Calculated properties

With DFT-LDA, we obtain for trigonal ordered In0.5Sc0.5N [No. 156] (remark: doubtful: it includes the strain energy of another functional's geometry) a configurational energy relative to the ordered P-3m1 structure containing 50% unlike pairs of 18.69 meV/atom.